Calculated properties

| Formula | Space group | Theory | Mean atomic volume [Å³ per atom] |
|---|---|---|---|
| LiCuP6O16 | P1 | r2SCAN+rVV10 | 12 |